Simulation summary

baddeleyite-type hafnium(IV) oxide, S-Ca pair (S(O)–Ca(Hf)), charge 0, on the O site with 3 Hf at 2.04 to 2.14 Å, atom: S with 1 O at 1.70 Å, 3 Hf at 2.51 to 2.69 Å and 1 Ca at 2.67 Å, part of the defect | HSE06 ΔSCF on r2SCAN geometries (remark: such values missed their lab check, which had only other elements) | ΔEB(S 2p) relative to S_O (q = 0): 2.65 eV